Simulation summary

According to r²SCAN0, Nb substituting for Si in alpha-quartz SiO2 [P3221] (1 in 9) has a calculated gap between filled and empty levels of 3.990 eV and a net spin moment of the cell of 1 μB.